DFT results

compound  symmetry  theory  calculated minimum direct band gap [eV]
KSrAs  F-43m  QSGW  2.726